MgCoGe (space group P4/nmm) (+1.5% biaxial strain in the (001) plane) was studied in HISS, where its computed band gap equals 0.0 eV.
Within DFT-HSE06, HfNb2C2 (space group #71) (remark: without LO-TO splitting) is found to have a highest zone-center phonon frequency of 657 cm⁻¹.
Within MACE-MPA-0+D3(BJ) (machine-learned potential), ZnAlAsO (space group #29) is found to have a formation energy of -1.0 eV per atom.
Within DFT-r2SCAN, MoGeO2 (space group #166) (-2% uniaxial strain along [11-20]) (remark: without LO-TO splitting) is found to have a highest zone-center phonon frequency of 583 cm⁻¹.
MgCdS2 (space group P-4m2) was studied in DFT-PBEsol, where its volume equals 24 Å³ per atom.
Au5Cd (space group P-62m) was studied in PET-MAD-S 1.6 (machine-learned potential), where its lowest optical phonon at the zone centre (negative if imaginary) equals 45.70 cm⁻¹.
Within r2SCAN+rVV10, Zr2Pd2AlSb (space group #122) (remark: doubtful) is found to have a mean electron effective mass of 0.61 electron masses.
HfTiSi2 (space group Pmn21) was studied in HISS, where its density of states within about 0.2 eV of the Fermi level equals 0.175 states/eV per atom.
Within DFT-PBEsol, Ag2ZnTiS3Te (space group #8) (remark: doubtful) is found to have a static dielectric constant of 15.
Within DFT-r2SCAN, CaCd2Sb2 (space group #164) (at 8 GPa) (remark: without LO-TO splitting) is found to have a highest zone-center phonon frequency of 201 cm⁻¹.
Within r2SCAN+D3(BJ), InAl3Sb2As2 (space group #160) is found to have a computed smallest direct gap of 0.712 eV.
Within DFT (LDA), Cs2Cd2SnTe4 (space group #12) is found to have a volume of 36 Å³ per atom.
Within PET-OMat-S (machine-learned potential), SrCaPd2Zn (space group #44) is found to have a lowest optical phonon at the zone centre (negative if imaginary) of 82.07 cm⁻¹.
Within DFT-r2SCAN, Al2PAs (space group #166) (+1.6% biaxial strain in the (0001) plane) is found to have a lattice constant a of 3.684 Å, a lattice constant c of 35.60 Å, a density of 3.807 g/cm³, a mean distance to the nearest neighbour of 2.572 Å, a shortest distance from As to its first shell of neighbours of 2.615 Å and a longest distance from As to its first shell of neighbours of 2.649 Å.
Within MACE-MPA-0 (machine-learned potential), YZnSn2 (space group #129) (+0.5% biaxial strain in the (001) plane) is found to have a lowest optical phonon at the zone centre (negative if imaginary) of 47.22 cm⁻¹.
Ni7Zn (space group Fm-3m) was studied in DFT-PBEsol, where its formation energy equals -0.1 eV per atom.
Within DFT-HSE06, NaLi3B2F10 (space group #12) (+1% biaxial strain in the (001) plane) is found to have a volume of 11 Å³ per atom.
TiCoSi (space group #189) was studied in DFT-HSE06, where its computed band gap equals 0.0 eV.
Within DFT-HSE06, MnPd2In (space group Fm-3m) (at 5 GPa) is found to have a lowest optical phonon at the zone centre (negative if imaginary) of 120.7 cm⁻¹.
Within HISS, LiFe2Si (space group Fm-3m) (remark: doubtful) is found to have a volume of 13 Å³ per atom.
Nb8Ag (space group #139) (-0.5% biaxial strain in the (001) plane) was studied in DFT-r2SCAN, where its volume equals 18 Å³ per atom.
Sc4PdNi2Cu (space group R-3m) (+0.5% biaxial strain in the (10-10) plane) was studied in DFT-r2SCAN, where its computed band gap equals 0.0 eV.
Within DFT (LDA), Al4P2AsSb (space group #156) (on the lattice of Ga4P2AsSb) is found to have a computed band gap of 0.4 eV.
P2O3 (diphosphorus trioxide) (space group #43) was studied in DSH, where its computed band gap equals 7.4 eV.